Simulation summary

Y3RhPt2InSn2 in Amm2, No. 38 was studied in r²SCAN, where its resistivity–mean free path product along the worst axis equals 35.1 ×10⁻¹⁶ Ω m².
the titanium molybdenum gold carbide Ti4Mo2Au3C3 in C2/c, No. 15 was studied in r²SCAN, where its titanium 3d occupation number per atom equals 2.8, its occupied Ti 3d band center relative to the Fermi level equals -2.62 eV, its molybdenum 4d occupation number per atom equals 5.1, its occupied Mo 4d band center relative to the Fermi level equals -3.26 eV, its gold 5d occupation number per atom equals 9.6 and its occupied Au 5d band center relative to the Fermi level equals -4.80 eV.